{"compound": "corundum (Al2O3)", "system": "W interstitial, charge +1, spin 1/2, about Ci symmetry, nucleus: Al with 6 O at 1.83 to 1.98 Å, 3.68 Å from the atom with the most spin, mean of 2 alike", "method": "HSE", "remark": "the isotropic part lacks core polarization", "²⁷Al isotropic hyperfine coupling constant [MHz]": 10.3, "axial hyperfine coupling constant b of ²⁷Al with A∥ = a + 2b [MHz]": 0.85}